Calculated properties

Crystal; Space group; System; Theory; Lowest zone-center optical phonon frequency (negative if imaginary) [cm⁻¹]
orthorhombic Ga₄AlP₄Sb; Imm2; -3% (001) biaxial strain, out-of-plane dimension fixed; r²SCAN; 60.88